Computed values

β-Si3N4(0001) terminated with 6.0 NH2 and 6.0 NH groups per nm², reaction N-SiHCl2* + NH2 → N-SiCl2* + NH3 (hydrogen abstraction by a radical; following N-H* + SiHCl3 → N-SiHCl2* + HCl; the grafted Si is bonded to one NH of the surface), A_cell = 1.50 nm² by HSE06-D3(BJ)//r2SCAN+rVV10 => lowest unoccupied orbital energy of the slab on the vacuum scale after the step, once any gaseous product has left -2.96 eV
hydroxylated α-Al2O3(0001) (15.3 bridging OH nm⁻²), reaction O-H* + Ti(OEt)4 → O-Ti(OEt)3* + EtOH (first ligand exchange), A_cell = 1.37 nm² by HSE06-D3(BJ)//r2SCAN+rVV10 => lowest unoccupied orbital energy of the slab on the vacuum scale after the step, once any gaseous product has left -1.27 eV
AlN(000-1) covered with H, reaction SiH2Cl2(g) + H* → SiH2Cl* + HCl(g) (exchange with a surface group; the molecule's Cl atom bonds to the surface group's H atom, and the rest of the molecule stays on the surface) at a surface N atom, H atop 3 of 4 outermost atoms, 1.00 nm² lateral cell by HSE06-D3(BJ)//r2SCAN+rVV10 (remark: its k-points omit Γ, so the gap may be too wide) => lowest unoccupied orbital energy of the slab on the vacuum scale after the step, once any gaseous product has left -0.89 eV
(101)-oriented alpha-cristobalite SiO2 with a silanol number of 4.9 OH/nm2 (all single silanols), reaction Ga-O-H* + InMe3 → Ga-O-InMe2* + CH4 (next cycle's ligand exchange; following O-H* + GaMe3 → O-GaMe2* + CH4 and then O-GaMe2* + H2O → O-GaMe(OH)* + CH4 and then O-GaMe(OH)* + H2O → O-Ga(OH)2* + CH4; the grafted Ga is bonded to one O and one OH of the surface), A_cell = 1.63 nm² by HSE06-D3(BJ)//r2SCAN+rVV10 (remark: the reference surface relaxed to a lower form; the starting fragment isn't quite the equation's) => lowest unoccupied orbital energy of the slab on the vacuum scale after the step, once any gaseous product has left -1.30 eV